DFT results

formula & space group & theory & remark & result \\
\hline
Sc2SnC & R-3m & r²SCAN & doubtful & ω$_{p}$ (basal plane) 5.673 eV; Drude plasma frequency for light polarized along c 1.930 eV; ρ$_{0}$ × λ (∥ c) 48.95 10⁻¹⁶ Ω m² \\
BaGa2Sn3 & P6/mmm & GGA-PBEsol & - & ω$_{p}$ (basal plane) 4.863 eV; Drude plasma frequency for light polarized along c 8.333 eV; bulk resistivity × MFP, directional mean 12.82 10⁻¹⁶ Ω m²; product of resistivity and electron mean free path in the ab plane 17.93 10⁻¹⁶ Ω m²; ρ$_{0}$ × λ (∥ c) 8.168 10⁻¹⁶ Ω m² \\
Ta3In & P4/mmm & GGA-PBEsol & doubtful & ω$_{p}$ (basal plane) 4.089 eV \\
tetragonal Mg$_{3}$Pd$_{2}$Cu & P4/mmm, No. 123 & GGA-PBEsol & doubtful & ω$_{p}$ (basal plane) 6.767 eV \\